{"formula": "ordered Hf0.75Zr0.25N", "sg": "P6_3/mmc, #194", "xc": "SevenNet-0 (machine-learned potential)", "bulk modulus [GPa]": 271}
{"formula": "Al6MnSi2", "sg": "P-62m, #189", "xc": "DFT-PBEsol", "bulk modulus [GPa]": 104}
{"formula": "Cu2Pt3Mo", "sg": "P4/mmm, #123", "xc": "EAM (force field)", "bulk modulus [GPa]": 194}
{"formula": "MnSbTe", "sg": "P21/c", "xc": "PET-OMat-S (machine-learned potential)", "bulk modulus [GPa]": 94}
{"formula": "La4YGa5", "sg": "P4/mmm", "xc": "DFT-PBEsol", "bulk modulus [GPa]": 61}
{"formula": "Y6RuGa2", "sg": "P-62m", "xc": "SevenNet-l3i5 (machine-learned potential)", "bulk modulus [GPa]": 64}
{"formula": "Mg5AgIn4", "sg": "P4/mmm", "xc": "DFT-PBEsol", "bulk modulus [GPa]": 48}
{"formula": "Al2Tl4Mg2Ca", "sg": "C2/m, #12", "xc": "MACE-MPA-0 (machine-learned potential)", "bulk modulus [GPa]": 32}
{"formula": "Co2Cu2In2BiSb", "sg": "Pm", "xc": "DFT-PBEsol", "bulk modulus [GPa]": 111}
{"formula": "Bi2Sb4O8BrCl", "sg": "I4/mmm, #139", "xc": "SevenNet-0 (machine-learned potential)", "bulk modulus [GPa]": 59}
{"formula": "GaBa5", "sg": "P4/mmm, #123", "xc": "PET-MAD-S 1.6 (machine-learned potential)", "bulk modulus [GPa]": 11}
{"formula": "Y3MnAl3SiGe", "sg": "P-6", "xc": "DFT (r2SCAN)", "remark": "doubtful", "bulk modulus [GPa]": 87}
{"formula": "Pt7Co2", "sg": "Fmmm, #69", "xc": "MACE-MPA-0 (machine-learned potential)", "bulk modulus [GPa]": 256}
{"formula": "CoZrTiSi2", "sg": "F222, #22", "xc": "DFT-PBEsol", "remark": "doubtful: it relaxed to a cell whose proportions differ from the given one's by over 8%", "bulk modulus [GPa]": 157}
{"formula": "LaCuO3", "sg": "P21/c", "xc": "DFT-PBEsol", "bulk modulus [GPa]": 71}
{"formula": "Cd2Pd3Ag3", "sg": "Fmmm, #69", "xc": "SevenNet-l3i5 (machine-learned potential)", "bulk modulus [GPa]": 109}